Mg2Ti3 (P-3m1); r²SCAN; volume: 19.1 Å³/atom
Pt₃AlO₂ (P3̄m1, #164), (011̄3) slab; r²SCAN; surface energy: 1.64 J/m2
CsNiO₂ (Cmce, #64); r²SCAN+U; density: 4.92 g/cm³; energy above competing phases: 52 meV/atom
K2CoO3 (Cmce); r²SCAN; density: 3.03 g/cm³; energy above competing phases: -26 meV/atom; cohesive energy: 3.99 eV/atom
Co₂VGa (Fm3̄m, #225); r²SCAN; density: 8.47 g/cm³; energy above competing phases: -101 meV/atom; cohesive energy: 4.56 eV/atom; states at Fermi level: 0.28 per eV per atom
V₂MoC₃ (P6₃/mmc, #194); r²SCAN; volume: 9.5 Å³/atom
Sr₂CaSbN (P4/mmm, #123); r²SCAN; density: 4.45 g/cm³; energy above competing phases: 16 meV/atom
silver copper sulfide (AgCuS) (Cmcm, #63); r²SCAN+rVV10; density: 6.35 g/cm³; cohesive energy: 3.62 eV/atom; vs experiment: density = 6.194 g/cm³ (stromeyerite, X-ray density)